We ran DFT (PBE) on Al₂PSb (P-4m2) and found that its lowest optical phonon at the zone centre (negative if imaginary) is 98.39 cm⁻¹.
We ran MACE-MPA-0 (machine-learned potential) on SnSiO₄ (P-3m1) and found that its lowest optical phonon at the zone centre (negative if imaginary) is -234.0 cm⁻¹.
We ran SevenNet-l3i5 (machine-learned potential) on Pb₂MgS₂Se (P-3m1) and found that its lowest optical phonon at the zone centre (negative if imaginary) is 40.30 cm⁻¹.
We ran CHGNet 0.3.0 (machine-learned potential) on fluorite-type lutetium dihydride (-1% biaxial strain in the (111) plane) and found that its lowest optical phonon at the zone centre (negative if imaginary) is 374.9 cm⁻¹.
We ran DFT (PBEsol) on zinc(II) oxide (P6₃mc) and found that its lowest optical phonon at the zone centre (negative if imaginary) is 72.54 cm⁻¹.
We ran DFT (PBEsol) on copper indium oxide (R3m) and found that its lowest optical phonon at the zone centre (negative if imaginary) is 53.77 cm⁻¹.
When WCu (P4/mmm) (-3% biaxial strain in the (001) plane, other dimensions held) is calculated with PET-OMAD-S (machine-learned potential), the lowest optical phonon at the zone centre (negative if imaginary) is 161.2 cm⁻¹.
When Sn₂LaNbO₆ (Fm-3m) is calculated with DFT (PBEsol), the lowest optical phonon at the zone centre (negative if imaginary) is -233.2 cm⁻¹.
When Pb₂SSe (R-3m) is calculated with r2SCAN meta-GGA, the lowest optical phonon at the zone centre (negative if imaginary) is 35.66 cm⁻¹.
When Cu₂PdSn (F-43m) is calculated with PET-OMat-S (machine-learned potential), the lowest optical phonon at the zone centre (negative if imaginary) is 114.2 cm⁻¹.
We ran CHGNet 0.3.0 (machine-learned potential) on L10 NiFe (+1.5% uniaxial strain along [001], other dimensions held) and found that its lowest optical phonon at the zone centre (negative if imaginary) is 132.2 cm⁻¹.
We ran DFT (PBEsol) on zinc blende boron monophosphide (-2.4% biaxial strain in the (110) plane) and found that its lowest optical phonon at the zone centre (negative if imaginary) is 827.3 cm⁻¹, its mean electronic relative permittivity is 9.356 and its long-wavelength refractive index (mean over directions) is 3.059. Experiment gives unstrained BP (F-43m) a refractive index of 3.25 (at 589 nm). Experiment gives unstrained BP (zinc-blende, F-43m) an electronic permittivity of 8.2.